DFT results

Task: estimate the GW (G0W0@PBEsol) result for BGaP₂ (space group P3m1) ((0001) biaxial strain, ε_∥ = +2%, ε_⊥ = 0).
Answer: calculated band gap 1.16 eV

Q: What does PBE+U give for rubidium copper vanadium fluoride (Rb₄CuVF₈) (space group P4/mmm)?
A: The E_form is -2.78 eV atom⁻¹.

Task: estimate the PW91 result for ordered GeS₀.₅Se₀.₅ (space group P2₁/m) (-2.4% axial strain along [100] at fixed cross-section).
Answer: conduction-band effective mass 0.23 mₑ

Q: What does PBE+D3(BJ) give for copper zinc chloride (CuZnCl₄) (space group P-4m2) (-2.25% biaxial strain parallel to (001))?
A: The net magnetic moment μ is 0.13 μB per atom.

Q: What does DFT (PBEsol) give for GeO₇Sc₂Si (space group Cm)?
A: The conduction-band effective mass is 2.21 mₑ.

Q: What does DFT (PBEsol) give for ordered Mg₀.₅Cd₀.₅Se₀.₅Te₀.₅ (space group Pmm2)?
A: The conduction-band effective mass is 0.12 mₑ.

Task: estimate the DFT (PBEsol) result for spinel Cr₂Se₄Zn.
Answer: maximum spin magnetic moment on a single atom 3.181 μ_B
Measurements on Cr2Se4Zn (Fd-3m) find an ordered moment of 3 μB (for Cr, 4.2 K).

Task: estimate the DFT (PBE) result for intermetallic BaHfZn₂ (space group P4/mmm).
Answer: DOS within ~0.2 eV of E_F 0.627 states/eV per atom and Fermi-surface average of v_F 4.122 10⁵ m/s